When monoclinic Ba3CuFe2O9 (C2/m) is calculated with r²SCAN+U, the net magnetization is 0.5 μ_B/atom.
When cubic SrCu3Mn4O12 (Im-3) is calculated with r²SCAN+U, the net magnetization is 0.5 μ_B/atom.
When Sr2CoUO6 (P21/c) is calculated with r²SCAN+U, the net magnetization is 0.0 μ_B/atom.
We ran DFT-r2SCAN on orthorhombic LiGdO2 (Pnma) and found that its net magnetization is 0.0 μ_B/atom.
When monoclinic VAu8Al2 (Cm) is calculated with DFT-r2SCAN, the net magnetization is 0.0 μ_B/atom.
We ran DFT-r2SCAN on trigonal Ti3VS6 (P-31c) and found that its net magnetization is 0.0 μ_B/atom.
When tetragonal NbCo9Al2 (P4/mmm) is calculated with DFT-r2SCAN, the net magnetization is 1.2 μ_B/atom.
We ran DFT-r2SCAN on tetragonal NpTa4O12 (I4/mmm) and found that its net magnetization is 0.2 μ_B/atom.